Computed values

Task: estimate the RPBE result for the superlattice intrinsic stacking fault on (1 1 1) with displacement vector 1/3[-1 -1 2] in L12 Al3Sc (remark: not checked against measurements).
Answer: stacking fault energy 0.198 J/m²